Computed values

HSE06 gives Au on Si's site in zinc-blende GeSi in F-43m (ordered model, charge +1) (remark: rough, as its electronic state depends on the k-points) an Au–Ge distance to the 4 nearest Ge neighbors of 2.51 Å.